amorphous InGaZnO4 with 6.9 OH per nm², surface Zn atom (bonded to 4 O; 2.6 Å below the adsorbate-free surface's top heavy atom) beside the adsorbed product of the step O-H* + O-HfCl3* → (O)2HfCl2* + HCl (earlier: HfCl4 binds at O-H and loses Cl as HCl), coverage 0.86 per nm² by r2SCAN ΔSCF on r2SCAN+rVV10 geometries (remark: its lab check passed, but had no case like this; one small patch, and a learned potential made the glass; the surface is metastable, as it has a lower form; the product may have lower forms) => XPS chemical shift of Zn 2p3/2 from the substrate component 0.19 eV, Zn 2p3/2 BE shift from the substrate line (initial-state part only) 0.06 eV, core-hole screening contribution to the Zn 2p3/2 BE shift relative to the substrate signal 0.13 eV
clean (101̄0) surface of wurtzite ZnO, surface Zn atom (bonded to 3 O, and to N of the adsorbate; 0.1 Å below the adsorbate-free surface's top heavy atom; one of 2 alike) beside the adsorbed product of the step Hf(NEtMe)4 → Hf(NEtMe)3* + NEtMe*, adsorbate coverage of 0.75 per nm² by PBEsol ΔSCF on r2SCAN+rVV10 geometries (remark: its lab check passed, but had no case like this; the product may have lower forms) => XPS chemical shift of Zn 2p3/2 from the substrate component 0.33 eV